Simulation summary

crystal	symmetry	case	theory	result	measured
tetragonal Co3Ni2 intermetallic	P4/mmm	-	PBEsol+SOC	magnetization M 1.3 Bohr magnetons per atom	Co0.6Ni0.4 (alloy, Fm-3m): saturation moment per atom 1.33 μB
trigonal manganese rhodium antimonide Mn2Rh3Sb	P-3m1	+3% biaxial strain in the (0001) plane, other dimensions held	mBEEF	DOS near EF (about ±0.2 eV) 0.308 states/eV per atom; spin polarisation in the vicinity of the Fermi level 76.44 %; largest local magnetic moment (spin contribution) 4.108 μ_B	-
rhombohedral HfWCSi	R3m	at 20 GPa	DFT (r2SCAN)	calculated band-gap energy 0.0 eV	-
Nb2Re2S7Te	Pm	-	r²SCAN+D3(BJ)	Voigt–Reuss–Hill shear modulus 36.70 GPa; E_VRH 89.82 GPa; Hill-averaged Poisson ratio 0.224	-